Simulation summary

hydroxylated α-cristobalite SiO2(101) (4.9 OH/nm², single silanols), etch step (*O)3HfF + HF(g) + H2O(g) → (*O)2HfF2···*OH + H2O(g) (HF adding across the Hf-O back bond, with H2O as the proton's relay; Hf in place of the reacting Si atom), cell area 1.63 nm² by rev-vdW-DF2//r2SCAN+rVV10 (remark: r2SCAN+rVV10 missed its lab check on barriers; a better way to the gas may need less; no saddle was found) → overall energy barrier (largest increase from any state to a subsequent one, including desorption) 0.82 eV
Rh(111) with 1.0 Br per nm² on its terrace, etch step *RhBr2 + *Br → RhBr3(g) (the Rh is an adatom, and takes Br from the terrace), 0.99 nm² cell by RPBE//r2SCAN+rVV10 (remark: not checked against measurements; a higher saddle may lie on the way; its electronic state is in doubt; r2SCAN+rVV10's magnetism here may be an artefact; the open-shell product is less sure) → overall barrier including desorption (largest rise from any state to a later one) 3.59 eV